First-principles data

compound, symmetry, case, functional, remark, result
alpha-BeO, -, "O vacancy defect neighboring a Li-on-Be substitution, charge +1, atom: Be with 3 O at 1.54 to 1.55 Å, 2.1 Å from the defect", PBEsol ΔSCF on r²SCAN geometries, "such values missed their lab check, which had only other elements", ΔBE(Be 1s) vs. defect-free bulk 1.35 eV
ZB AsGa, -, "Te-on-As substitution neighboring a Be-on-Ga substitution, charge 0, atom: Be with 3 As at 2.26 Å and 1 Te at 2.51 Å, part of the defect", r²SCAN ΔSCF, "such values missed their lab check, which had only other elements; one k-point can split like atoms by about 0.3 eV", Be 1s XPS chemical shift vs. Be on the Ga site (q = -1) 0.45 eV
wurtzite GaN, -, "Be at an interstitial site neighboring an In-on-Ga substitution, charge +2, atom: Be with 3 N at 1.63 to 1.67 Å and 5 Ga at 2.24 to 2.57 Å, part of the defect", r²SCAN ΔSCF, "such values missed their lab check, which had only other elements", Be 1s XPS chemical shift vs. Be on the Ga site (q = -1) 2.57 eV
wurtzite AlN, P63mc, "Be on Al's site next to Y on Al's site, charge -1, atom: Be with 4 N at 1.74 to 2.03 Å, part of the defect", r²SCAN ΔSCF, "such values missed their lab check, which had only other elements", Be 1s XPS chemical shift vs. Be on the Al site (q = -1) -0.04 eV
cubic BAs, F-43m, "As on B's site next to Be on B's site, charge +1, atom: Be with 4 As at 2.12 to 2.13 Å, part of the defect", PBEsol ΔSCF on r²SCAN geometries, "such values missed their lab check, which had only other elements; one k-point can split like atoms by about 0.3 eV", Be 1s XPS chemical shift vs. Be on the B site (q = -1) 0.89 eV